First-principles data

r²SCAN run on Sc4TiTaC5 (No. 8), (131) face finished: surface energy = 1.48 J/m2
r²SCAN run on Pd5Tl3 (C2/c), (011) surface finished: surface energy = 0.98 J/m2
r²SCAN run on NaY2Al7C7 (R3m), (01-12) surface (remark: perhaps lowered by a distortion) finished: surface energy = 1.66 J/m2
r²SCAN run on Ca7La4Ge6 (C2/m), (100) surface finished: surface energy = 0.62 J/m2
DFT-LDA run on MoCrB2 (No. 109), (114) face, treated as non-magnetic finished: surface energy = 3.58 J/m2
r2SCAN+U run on NdCuO3 (R-3c), (10-17) surface (remark: may be polar) finished: surface energy = 1.44 J/m2
r²SCAN run on Fe2RuAl2Si3 (No. 2), (011) face finished: surface energy = 1.79 J/m2
r2SCAN+rVV10 run on Mg3Se2S (C2), (21-1) surface finished: surface energy = 0.67 J/m2